Task: estimate the PBEsol result for cubic Y4C3 in I-43d (pressure: 3 GPa).
Answer: calculated direct band gap 0.213 eV

Task: estimate the LMBJ result for crystalline borazine (BNH2).
Answer: calculated direct band gap 6.862 eV